DFT results

At the r2SCAN meta-GGA level, Ta$_{18}$N$_{17}$ [P$\bar{6}$m2] (remark: the magnetic order is undecided) shows a max. atomic moment of 0.05 μ_B, a magnetic polarization J of 0.02 T and a magnitude of the spin polarisation P at the Fermi energy of 65 %.
At the r2SCAN meta-GGA level, a Hf$_{4}$ThPb$_{5}$O$_{15}$(10$\bar{1}$7) slab [R3c] (remark: perhaps lowered by a distortion) shows a surface energy of 1.05 J m-2.
At the r2SCAN meta-GGA level, ZnPd$_{2}$Si [P2$_{1}$] shows a formation energy with respect to competing phases of 0 meV atom⁻¹ and an electronic density of states at the Fermi level N(E$_{F}$) of 0.24 per eV per atom.
At the HSE06 hybrid DFT level, HgCs$_{2}$SiTe$_{4}$ [P$\bar{1}$] shows a calculated energy gap of 2.03 eV.
According to r2SCAN meta-GGA, a Ga$_{2}$CoMg(010) slab [Pnma] (NM calculation) has a surface energy of 1.32 J m-2.
According to HSE06 hybrid DFT, HfCaTeO$_{6}$ [P312] has a calculated energy gap of 4.65 eV.
At the r2SCAN meta-GGA level, Pd7Al13 [Pm] shows a heat of formation of -0.68 eV/atom.
At the r²SCAN+U+rVV10 level, Cs$_{2}$Ni$_{5}$Al$_{2}$O$_{14}$As$_{2}$ [P$\bar{1}$] shows a G of 41 GPa and a Young's modulus of 105 GPa.
At the r2SCAN meta-GGA level, the (112) surface of MgCd2ZnTe4 [P-4m2] shows a surface energy of 0.38 J m-2.
At the r2SCAN meta-GGA level, an Al$_{2}$Ag$_{6}$Ni(107) slab [I4/mmm] (NM calculation) shows a surface energy of 1.12 J m-2.
According to r2SCAN meta-GGA, a NiFe$_{3}$NbSc(10$\bar{1}$1) slab [R3m] has a surface energy of 2.22 J m-2.
According to r2SCAN meta-GGA, V$_{3}$S [I$\bar{4}$2m] has a G of 104 GPa and a Young's modulus of 267 GPa.
At the r2SCAN meta-GGA level, Y$_{4}$Te$_{4}$I [I4/m] shows an incompressibility of 44 GPa.
According to r2SCAN meta-GGA, Hf$_{7}$Cs$_{2}$O$_{15}$ [C2/m] has a calculated energy gap of 3.70 eV.
At the r2SCAN meta-GGA level, the (210) surface of Si39C41 [P-4] shows a surface energy of 3.10 J m-2.
According to r2SCAN meta-GGA, an AgLaOSe(103) slab [P4/nmm] has a surface energy of 0.75 J m-2.